{"compound": "alpha-germanium selenide", "space_group": "Pnma", "method": "HSE06, on the structure from r²SCAN+rVV10", "electronic permittivity in HSE06": 12.29}